| formula | symmetry | theory | result |
|---|---|---|---|
| orthorhombic YRhBi | Pnma | r2SCAN meta-GGA | average Bader volume per Y atom 16.2 Å3; average Bader volume per Rh atom 24.2 Å3; average Bader volume per Bi atom 26.9 Å3 |
| monoclinic CaYAgSe3 | C2/m | r2SCAN meta-GGA | electric field gradient V_zz at Y 1.05 ×10²¹ V/m²; EFG asymmetry (Y) 0.72 |
| hexagonal W3MoTe2Se6 | P-6m2 | r2SCAN+rVV10 | average Bader volume per W atom 15.0 Å3; average Bader volume per Mo atom 14.1 Å3; average Bader volume per Te atom 27.8 Å3; average Bader volume per Se atom 24.6 Å3 |
| tetragonal BaYCuFeO5 | P4mm | r2SCAN meta-GGA | site-averaged Cu spin moment (incl. induced contributions) 0.62 Bohr magnetons; site-averaged Fe spin moment (incl. induced contributions) 4.7 Bohr magnetons |